First-principles data

cubic Ca8PN4 (0 0 1) (F-43m, #216), d_slab = 5.2 Å by DFT-PBEsol => mean distance to the nearest neighbour 2.350 Å, distance between the film's outermost nuclei 2.933 Å, shortest distance between two atoms 2.305 Å
Engel's salt (KMgH9C2O10), neutral Li interstitial, 46 atoms/cell by hybrid DFT (HSE06) => largest shift of a host atom 0.933 Å